Calculated properties

## CaMg<sub>15</sub>In<sub>4</sub> (space group P4/mmm)
r2SCAN results
bare Drude plasma energy: 5.56 eV
lowest bare plasma energy over all polarisations: 4.66 eV
lowest plasmon energy: 11.14 eV
plasmonic quality factor −ε<sub>1</sub>/ε<sub>2</sub> at 633 nm: 1.7
solar-weighted absorptance of an optically thick sample: 16 %
T<sub>vis</sub> of a 10 nm film: 19 %

## Mg<sub>2</sub>RhGeSi (space group C2/m)
r2SCAN results
bare Drude plasma energy: 4.01 eV
lowest bare plasma energy over all polarisations: 2.96 eV
lowest plasmon energy: 16.80 eV
solar-weighted absorptance of an optically thick sample: 45 %
T<sub>vis</sub> of a 10 nm film: 32 %
bandwidth of hyperbolic dispersion: 0.00 eV

## Pt<sub>5</sub>GaAl<sub>2</sub> (space group Pbam)
r2SCAN results
bare Drude plasma energy: 3.79 eV
lowest bare plasma energy over all polarisations: 3.32 eV
lowest plasmon energy: 18.84 eV
plasmonic quality factor −ε<sub>1</sub>/ε<sub>2</sub> at 633 nm: 0.04
solar-weighted absorptance of an optically thick sample: 42 %
T<sub>vis</sub> of a 10 nm film: 18 %

## Rh<sub>7</sub>Ga<sub>3</sub> (space group C2/m)
r2SCAN results
bare Drude plasma energy: 3.52 eV
lowest bare plasma energy over all polarisations: 2.41 eV
lowest plasmon energy: 18.72 eV
plasmonic quality factor −ε<sub>1</sub>/ε<sub>2</sub> at 633 nm: 0.24
solar-weighted absorptance of an optically thick sample: 33 %
T<sub>vis</sub> of a 10 nm film: 15 %